B3LYP-D4/C-PCM with no outer waters predicts that the aqueous [WO₂(C₄H₃O₆)(OH)(H₂O)]²⁻ ion (distorted octahedral, singlet, ligand bound by 1 alcohol O and 1 carboxyl O, protonated at alcohol O; ligand, in any protonation state: L-tartrate) has an O–H distance for the bond involving the most positive hydrogen atom of 0.970 Å, a vibrational ZPE of 327.9 kJ mol⁻¹ and a tungsten coordination number (CN) of 6.

B3LYP-D4/C-PCM with no outer waters predicts that the aqueous species TiCl₅(H₂O)⁻ (singlet state, octahedral geometry) has an O–H distance for the bond involving the most positive hydrogen atom of 0.972 Å, a vibrational ZPE of 80.5 kJ mol⁻¹ and a titanium coordination number (CN) of 6.

B3LYP-D4/C-PCM with no outer waters gives aqueous [Co(C5H7O2)(H2O)4]²⁺ (octahedral, quintet, ligand bound by 2 carbonyl O; ligand, in any protonation state: acetylacetonate) (remark: a ligand is largely a radical, so the oxidation state is only formal) an O–H distance for the bond involving the most positive hydrogen atom of 0.971 Å, a vibrational ZPE of 546.4 kJ mol⁻¹ and a cobalt coordination number (CN) of 6.

B3LYP-D4/C-PCM with no outer waters gives [WO(C₆H₄O₂)(C₆H₅O₂)(OH)] in water (distorted octahedral, singlet, ligand bound by 3 phenolic O and 1 phenolic OH, protonated at coordinated phenolic O; ligand, in any protonation state: catecholate) an O–H distance for the bond involving the most positive hydrogen atom of 0.972 Å, a vibrational ZPE of 532.7 kJ mol⁻¹ and a tungsten coordination number (CN) of 6.

B3LYP-D4/C-PCM with no outer waters predicts that the aqueous species Si(C₃H₂O₄)(OH)₃⁻ (trigonal bipyramidal, singlet, ligand bound by 2 carboxyl O; ligand, in any protonation state: malonate) has an O–H distance for the bond involving the most positive hydrogen atom of 0.968 Å, a vibrational ZPE of 261.9 kJ mol⁻¹ and a silicon coordination number (CN) of 5.

B3LYP-D4/C-PCM with no outer waters predicts that [Ga(NO₃)(OH)(H₂O)₄]⁺ dissolved in water (octahedral, singlet, ligand bound by 1 O; ligand, in any protonation state: nitrate) has an O–H distance for the bond involving the most positive hydrogen atom of 0.973 Å, a vibrational ZPE of 341.0 kJ mol⁻¹ and a gallium coordination number (CN) of 6.

B3LYP-D4/C-PCM with no outer waters gives the aqueous species TeO(H₃SiO₄)(OH)₄⁻ (octahedral, singlet, ligand bound by 1 O, protonated at O ×3; ligand, in any protonation state: silicate) an O–H distance for the bond involving the most positive hydrogen atom of 0.969 Å, a vibrational ZPE of 271.1 kJ mol⁻¹ and a tellurium coordination number (CN) of 6.

B3LYP-D4/C-PCM with no outer waters gives the aqueous species VOF₄(H₂O)⁻ (S = 0 state in a distorted octahedral environment) an O–H distance for the bond involving the most positive hydrogen atom of 0.970 Å, a vibrational ZPE of 93.6 kJ mol⁻¹ and a vanadium coordination number (CN) of 6.

B3LYP-D4/C-PCM with no outer waters gives [WOF₃(H₂O)₂] in water (distorted octahedron, spin multiplicity 2) an O–H distance for the bond involving the most positive hydrogen atom of 0.974 Å, a vibrational ZPE of 152.8 kJ mol⁻¹ and a tungsten coordination number (CN) of 6.

B3LYP-D4/C-PCM with no outer waters gives the [In(C₃H₄N₂)(H₂O)₅]3+ cation in aqueous media (octahedral, singlet, ligand bound by 1 ring N, protonated at ring N; ligand, in any protonation state: pyrazole) (remark: a structure keeps a stray imaginary mode) an O–H distance for the bond involving the most positive hydrogen atom of 0.974 Å, a vibrational ZPE of 517.9 kJ mol⁻¹ and an indium coordination number (CN) of 6.

B3LYP-D4/C-PCM with no outer waters predicts that aqueous [CoF4(H2O)2]⁻ (octahedral, singlet) has an O–H distance for the bond involving the most positive hydrogen atom of 0.974 Å, a vibrational ZPE of 155.6 kJ mol⁻¹ and a cobalt coordination number (CN) of 6.

B3LYP-D4/C-PCM with no outer waters predicts that aqueous [Ir(OH)4(H2O)2] (octahedral, doublet) has an O–H distance for the bond involving the most positive hydrogen atom of 0.974 Å, a vibrational ZPE of 277.2 kJ mol⁻¹ and an iridium coordination number (CN) of 6.